Simulation summary

Crystal; Symmetry; Method; Magnetic moment [μB/atom]
Th₂InSb; Fm3̄m, No. 225; r2SCAN+rVV10; 0.00
LaY2Pt9; R-3m; r²SCAN; 0.00